Computed values

## Y-doped monoclinic ZrO<sub>2</sub> (P21/c) with Y on 12.5% of cation sites and charge-compensating vacancies on 3.12% of O sites, clamped to the polar phase's (001) plane at -2% biaxial strain, in its own lowest orientation, one quasi-random Zr28Y4O62 cell
r2SCAN results
remark: not checked against measurements
shortest lattice parameter of the pseudocubic cell: 5.010 angstrom
intermediate pseudocubic lattice parameter: 5.192 angstrom
longest pseudocubic axis: 5.431 angstrom

## lutetium-doped HfO<sub>2</sub>, antipolar orthorhombic phase (Pbca), 6.25% of cation sites doped, 1.56% of oxygen sites vacant as compensation, clamped to the polar phase's (001) plane at 0% biaxial strain, in its own lowest orientation, one quasi-random Hf30Lu2O63 cell
PBEsol results
remark: not checked against measurements
shortest lattice parameter of the pseudocubic cell: 5.028 angstrom
intermediate pseudocubic lattice parameter: 5.058 angstrom
longest pseudocubic axis: 5.236 angstrom

## t-phase Hf<sub>0.75</sub>Zr<sub>0.25</sub>O<sub>2</sub> (P42/nmc) with 6.25% La (cation-site basis) and 1.56% compensating O vacancies (O-site basis), stress-free, one quasi-random Hf23Zr7La2O63 cell
r2SCAN+rVV10 results
remark: not checked against measurements; the tetragonal cell is distorted, and is tetragonal only on average
shortest lattice parameter of the pseudocubic cell: 5.108 angstrom
intermediate pseudocubic lattice parameter: 5.109 angstrom
longest pseudocubic axis: 5.193 angstrom

## Sr,Nb:HfO<sub>2</sub>, orthorhombic Pbcn, 3.12% Sr + 6.25% Nb on cation sites, stress-free, one quasi-random Hf29Nb2SrO64 cell
r2SCAN results
remark: not checked against measurements
shortest lattice parameter of the pseudocubic cell: 4.915 angstrom
intermediate pseudocubic lattice parameter: 5.228 angstrom
longest pseudocubic axis: 5.754 angstrom

## Sc,W:HfO<sub>2</sub>, orthorhombic Pbcn, 6.25% Sc + 3.12% W on cation sites, stress-free, one quasi-random Hf29Sc2WO64 cell
LDA results
remark: not checked against measurements
shortest lattice parameter of the pseudocubic cell: 4.867 angstrom
intermediate pseudocubic lattice parameter: 5.144 angstrom
longest pseudocubic axis: 5.645 angstrom

## antipolar Pbca Hf<sub>0.5</sub>Zr<sub>0.5</sub>O<sub>2</sub> co-doped with 6.25% Al and 6.25% Gd on the cation sublattice and charge-compensated by 3.12% vacancies on the O sublattice, stress-free, one quasi-random Hf14Zr14Al2Gd2O62 cell
LDA results
remark: not checked against measurements
shortest lattice parameter of the pseudocubic cell: 4.999 angstrom
intermediate pseudocubic lattice parameter: 5.023 angstrom
longest pseudocubic axis: 5.151 angstrom

## strontium and niobium co-doped tetragonal-phase ZrO<sub>2</sub> (P42/nmc), at 6.25% and 12.5% of cation sites, respectively, stress-free, one quasi-random Zr26Nb4Sr2O64 cell
r2SCAN+rVV10 results
remark: not checked against measurements; the tetragonal cell is distorted, and is tetragonal only on average
shortest lattice parameter of the pseudocubic cell: 5.097 angstrom
intermediate pseudocubic lattice parameter: 5.119 angstrom
longest pseudocubic axis: 5.311 angstrom

## t-phase Hf<sub>0.5</sub>Zr<sub>0.5</sub>O<sub>2</sub> (P42/nmc) doped with 3.12% Y (cation-site basis) and 1.56% F (anion-site basis), stress-free, one quasi-random Zr16Hf15YO63F cell
r2SCAN+rVV10 results
remark: not checked against measurements
shortest lattice parameter of the pseudocubic cell: 5.074 angstrom
intermediate pseudocubic lattice parameter: 5.076 angstrom
longest pseudocubic axis: 5.198 angstrom

## antipolar o-HfO<sub>2</sub> (Pbca) with 1.56% anion-site C doping compensated by V_O on 1.56% of O sites, stress-free, Hf32CO62 cell
PBEsol results
remark: not checked against measurements
shortest lattice parameter of the pseudocubic cell: 4.996 angstrom
intermediate pseudocubic lattice parameter: 5.068 angstrom
longest pseudocubic axis: 5.220 angstrom

## monoclinic (P21/c) Hf0.75Zr0.25O2 with Si on 3.12% of the cation sites, stress-free, one quasi-random Hf23Zr8SiO64 cell
HSE06 results
remark: not checked against measurements
shortest lattice parameter of the pseudocubic cell: 5.121 angstrom
intermediate pseudocubic lattice parameter: 5.151 angstrom
longest pseudocubic axis: 5.326 angstrom

## non-polar orthorhombic (Pbcn) ZrO2 with Se on 3.12% of the anion sites, stress-free, Zr32O62Se2 cell
r2SCAN results
remark: not checked against measurements
shortest lattice parameter of the pseudocubic cell: 5.056 angstrom
intermediate pseudocubic lattice parameter: 5.257 angstrom
longest pseudocubic axis: 5.724 angstrom

## Na-doped monoclinic Hf<sub>0.5</sub>Zr<sub>0.5</sub>O<sub>2</sub> (P21/c) with Na on 6.25% of cation sites and charge-compensating vacancies on 4.69% of O sites, stress-free, one quasi-random Hf15Zr15Na2O61 cell
HSE06 results
remark: not checked against measurements
shortest lattice parameter of the pseudocubic cell: 5.146 angstrom
intermediate pseudocubic lattice parameter: 5.188 angstrom
longest pseudocubic axis: 5.321 angstrom

## monoclinic (P21/c) Hf0.5Zr0.5O2 with Ti on 12.5% of the cation sites, clamped to the polar phase's (001) plane at -2% biaxial strain, in its own lowest orientation, one quasi-random Hf14Zr14Ti4O64 cell
r2SCAN+rVV10 results
remark: not checked against measurements
shortest lattice parameter of the pseudocubic cell: 4.896 angstrom
intermediate pseudocubic lattice parameter: 5.131 angstrom
longest pseudocubic axis: 5.306 angstrom

## antipolar orthorhombic (Pbca) Hf0.5Zr0.5O2 with Zn on 3.12% of the cation sites and compensating vacancies on 1.56% of the O sites, clamped to the polar phase's (001) plane at +2% biaxial strain, in its own lowest orientation, one quasi-random Zr16Hf15ZnO63 cell
LDA results
remark: not checked against measurements
shortest lattice parameter of the pseudocubic cell: 4.889 angstrom
intermediate pseudocubic lattice parameter: 5.095 angstrom
longest pseudocubic axis: 5.294 angstrom

## monoclinic (P21/c) Hf0.5Zr0.5O2 with Ga on 3.12% of the cation sites and F on 1.56% of the anion sites, stress-free, one quasi-random Zr16Hf15GaO63F cell
HSE06 results
remark: not checked against measurements
shortest lattice parameter of the pseudocubic cell: 5.137 angstrom
intermediate pseudocubic lattice parameter: 5.174 angstrom
longest pseudocubic axis: 5.321 angstrom